Computed values

clean (111) surface of iridium in comparison with amorphous SiO<sub>2</sub> bearing 4.1 OH per square nanometer, initial uptake of RuO4 with no inhibitor, precursor partial pressure 10 Pa / transition-state theory on r2SCAN+rVV10 (no better than guessing on published processes) (remark: this method missed its lab check on sticking probabilities; first steps on ideal surfaces, not a film's selectivity; one patch of a glass that a learned potential made; the limits are for a further step that takes 1 s or no time; the slab has a lower form; this approach missed its lab check on selectivity; uptake on Ir(111) may be too high) / lower limit of log_10[R<sub>uptake</sub>(Ir(111))/R<sub>uptake</sub>(SiO<sub>2</sub>)] at 150 °C: 11.3 / lower limit of log_10[R<sub>uptake</sub>(Ir(111))/R<sub>uptake</sub>(SiO<sub>2</sub>)] at 250 °C: 10.0 / lower limit of log_10[R<sub>uptake</sub>(Ir(111))/R<sub>uptake</sub>(SiO<sub>2</sub>)] at 350 °C: 9.1 / upper estimate of log10 of the uptake rate on Ir(111) relative to SiO<sub>2</sub> at 150 °C: 23.4 / upper estimate of log10 of the uptake rate on Ir(111) relative to SiO<sub>2</sub> at 250 °C: 22.0 / upper estimate of log10 of the uptake rate on Ir(111) relative to SiO<sub>2</sub> at 350 °C: 21.1